Calculated properties

Formula, Space group, System, Theory, Computed E_g [eV]
AlB7P8, P-6m2, under 6 GPa, DFT-HSE06, 0.00